Simulation summary

Within PBE+U, Cs3CoGe2O7 (C2/c) is found to have a magnetic moment per atom of 0.31 μB/atom.
Within PBEsol, orthorhombic Ta-Ru-Rh-Co compound TaRuRhCo (#47) ([010] axis strained uniaxially by -1.5%) (remark: without LO-TO splitting) is found to have a highest-frequency Γ mode without LO–TO splitting of 235 cm⁻¹.